DFT results

According to PBEsol+U+SOC, Al1 Gd2 Rh3 (R-3m) (external pressure of 2.5 GPa) has a theoretical band gap of 0.00 eV.

At the HSE06 level, Hf2 S7 Se1 Zr2 (Cm) (external pressure of 8 GPa) shows a theoretical band gap of 0.60 eV.